Calculated properties

[r2SCAN meta-GGA] Si at the Σ5(001) twist GB in fcc Cu, solute in place of Cu, solute density per area 1.56 nm⁻²: shortest Si-Cu distance = 2.31 Å, Bader charge of the Si solute = 0.17 e, expansion normal to the boundary, relative to the clean one = 0.02 Å